- Al (aluminium) in Fm-3m, #225, under a constant hydrostatic pressure of 8 GPa, in tension along [100], other stresses relaxed, stress and strain counted from the hydrostatic state: r²SCAN lateral strain ε<sub>lat</sub> parallel to [010] at 15% axial extension -3.2 %
- a-InGaZnO<sub>4</sub> at a low density of 4.75 g/cm³, O atom (bonded to 2 Ga and 1 Zn; 2.84 Å from the defect) at interstitial H (charge -1; as H on metal; nearest metals Ga at 1.6 Å, Ga at 3.3 Å, Zn at 3.5 Å, Zn at 3.5 Å and Ga at 3.6 Å): HSE06 on r2SCAN geometries (remark: such values missed their lab check; a learned potential made the glass; usually not the lowest form at this charge; includes a lasting rearrangement of the glass) ¹⁷O C_Q 5.64 MHz
- SiMe2Cl2 adsorbed on bare Cu(111), coverage 1.14 per nm², intact: r2SCAN+rVV10 (remark: at best metastable, as a reacted form is lower in r2SCAN+rVV10) energy cost of deforming the surface to its adsorbed geometry 0.01 eV, adsorbate deformation energy 0.01 eV, interaction energy between the deformed adsorbate and the deformed surface -0.57 eV, nonlocal dispersion component of E<sub>ads</sub> -0.41 eV
- the reaction Al(CH3CH(CH2)CH3)* → Al* + CH3CH(CH2)CH3* on Al-terminated θ-CuAl2(001): harmonic transition-state theory on rev-vdW-DF2 (remark: this method missed its lab check on barriers; the saddle has no imaginary mode on a rigid slab) log10(k<sub>1</sub>/s⁻¹), forward step, T = 200 °C 8.5, log10(k<sub>1</sub>/s⁻¹), forward step, T = 300 °C 9.2, log10(k<sub>1</sub>/s⁻¹), forward step, T = 400 °C 9.6, log10(k<sub>rev</sub>/s⁻¹) at 300 °C, per site at unit coverages 7.8